Calculated properties

compound, space group, case, functional, V/N [A^3/atom]
Ru2IrNi2Al5, P4mm, -, r²SCAN, 12.7
HfZr2Cu, "P4/mmm, tetragonal", +1.6% biaxial strain in the (001) plane, rMS-RPBEl, 20.2
MgZn4S4Se, "R3m, rhombohedral", +2% biaxial strain in the (0001) plane, PET-OMat-S (machine-learned potential), 22.0
ScHf4Cu, "P4/mmm, tetragonal", -, MS0, 20.5